Calculated properties

| compound | case | functional | remark | quadrupole coupling C_Q of ⁷¹Ga [MHz] |
|---|---|---|---|---|
| a-InGaZnO₄ (cooling rate 3 K/ps) | Ga atom (bonded to 4 O at 1.82 to 1.91 Å), defect-free, quenched sample 7 | LAK on r2SCAN geometries | such values missed their lab check; a learned potential made the glass | 14.0 |